DFT results

With r²SCAN, we obtain for a Bi atom occupying a Si lattice site (Bi_Si) in beta-Si3N4 (space group P6_3/m) (μ_tot(q = 0) = 1 μB, μ_tot(q = -1) = 0 μB, q = -1 in a metastable atomic configuration) (remark: one charge is never the lowest (negative U); such values missed their lab check) a Franck–Condon relaxation energy in charge state 0 after a vertical transition from charge state -1 of 0.68 eV and a Franck–Condon relaxation energy in charge state -1 after a vertical transition from charge state 0 of 1.87 eV.

With HISS, we obtain for a S atom occupying a Si lattice site (S_Si) in 4H-SiC (space group P6_3mc) (at a cubic (k) Si lattice site, total spin moment 1 μB in the -1 charge state and 0 μB in the -2 charge state) (remark: such values missed their lab check) a Franck–Condon relaxation energy in charge state -1 after a vertical transition from charge state -2 of 0.50 eV, a HR factor, q = -1, starting at the q = -2 geometry of 8.1, an effective harmonic phonon energy of the q = -1 potential energy curve in the -1/-2 configuration coordinate diagram of 57 meV, a Franck–Condon relaxation energy in charge state -2 after a vertical transition from charge state -1 of 0.47 eV, a HR factor, q = -2, starting at the q = -1 geometry of 7.4 and an effective harmonic phonon energy of the q = -2 potential energy curve in the -1/-2 configuration coordinate diagram of 58 meV.

Calculations on a Si atom occupying a N lattice site (Si_N) in wurtzite GaN (space group P6_3mc) (spin magnetic moments of 2 and 1 μB in charge states +1 and 0, respectively) with HISS (remark: one charge is never the lowest (negative U); the same atoms are lower as another defect; such values missed their lab check) yield a Franck–Condon relaxation energy in charge state +1 after a vertical transition from charge state 0 of 0.57 eV, a HR factor, q = +1, starting at the q = 0 geometry of 13, an effective harmonic phonon energy of the q = +1 potential energy curve in the +1/0 configuration coordinate diagram of 37 meV, a Franck–Condon relaxation energy in charge state 0 after a vertical transition from charge state +1 of 0.63 eV, a HR factor, q = 0, starting at the q = +1 geometry of 13 and an effective harmonic phonon energy of the q = 0 potential energy curve in the +1/0 configuration coordinate diagram of 41 meV.

Calculations on N on O's site in monoclinic HfO2 (space group P21/c) (on the O site with 3 Hf neighbours at a mean 2.08 Å, net spin 1 μB at charge +4 and 0 μB at charge +3, in a metastable form at charge +3) with HISS (remark: it has rearranged away from the named sites; one charge is never the lowest (negative U); such values missed their lab check) yield a Franck–Condon relaxation energy in charge state +4 after a vertical transition from charge state +3 of 1.94 eV, a HR factor, q = +4, starting at the q = +3 geometry of 57, an effective harmonic phonon energy of the q = +4 potential energy curve in the +4/+3 configuration coordinate diagram of 31 meV, a Franck–Condon relaxation energy in charge state +3 after a vertical transition from charge state +4 of 1.88 eV, a HR factor, q = +3, starting at the q = +4 geometry of 40 and an effective harmonic phonon energy of the q = +3 potential energy curve in the +4/+3 configuration coordinate diagram of 43 meV.

Calculations on a Ge atom occupying a Zr lattice site (Ge_Zr) in monoclinic ZrO2 (space group P2_1/c) (spin magnetic moments of 1 and 0 μB in charge states +1 and 0, respectively) with r²SCAN (remark: from an extrapolated curve; such values missed their lab check) yield a Franck–Condon relaxation energy in charge state +1 after a vertical transition from charge state 0 of 0.61 eV and a HR factor, q = +1, starting at the q = 0 geometry of 14.

With r²SCAN, we obtain for the vacancy–Hf complex (V_O–Hf_Si) in α-quartz SiO2 (space group P3_221) (μ_tot(q = +2) = 0 μB, μ_tot(q = +1) = 1 μB, q = +1 in a metastable atomic configuration) (remark: it has rearranged away from the named sites; one charge is never the lowest (negative U); an unsure charge correction; such values missed their lab check) a Franck–Condon relaxation energy in charge state +2 after a vertical transition from charge state +1 of 1.43 eV.

Calculations on a S atom occupying an O lattice site (S_O) in InGaZnO4 (space group P2/m) (cation-ordered structure, O site coordinated by 1 Ga + 3 In, average distance 2.15 Å, total magnetic moment 1 μB for q = +1 and 0 μB for q = 0, metastable configuration for q = +1) with r²SCAN (remark: one charge is never the lowest (negative U); one charge would lose its carrier to a band; from an extrapolated curve; such values missed their lab check) yield a Franck–Condon relaxation energy in charge state +1 after a vertical transition from charge state 0 of 0.30 eV and a HR factor, q = +1, starting at the q = 0 geometry of 5.9.

Calculations on a Te-vacancy complex (V_Si–Te_Si) in c-Si (spin magnetic moments of 2 and 1 μB in charge states 0 and -1, respectively) with HISS (remark: the spin is unsure; such values missed their lab check) yield a Franck–Condon relaxation energy in charge state 0 after a vertical transition from charge state -1 of 0.21 eV, a HR factor, q = 0, starting at the q = -1 geometry of 11, an effective harmonic phonon energy of the q = 0 potential energy curve in the 0/-1 configuration coordinate diagram of 18 meV, a Franck–Condon relaxation energy in charge state -1 after a vertical transition from charge state 0 of 0.18 eV, a HR factor, q = -1, starting at the q = 0 geometry of 10 and an effective harmonic phonon energy of the q = -1 potential energy curve in the 0/-1 configuration coordinate diagram of 17 meV.

Calculations on an Ir atom occupying an Al lattice site (Ir_Al) in alpha-Al2O3 (spin magnetic moments of 0 and 1 μB in charge states 0 and -1, respectively) with DD-r2SCAN (remark: such values missed their lab check) yield a Franck–Condon relaxation energy in charge state 0 after a vertical transition from charge state -1 of 1.93 eV, a HR factor, q = 0, starting at the q = -1 geometry of 27, an effective harmonic phonon energy of the q = 0 potential energy curve in the 0/-1 configuration coordinate diagram of 66 meV, a Franck–Condon relaxation energy in charge state -1 after a vertical transition from charge state 0 of 1.93 eV, a HR factor, q = -1, starting at the q = 0 geometry of 30 and an effective harmonic phonon energy of the q = -1 potential energy curve in the 0/-1 configuration coordinate diagram of 58 meV.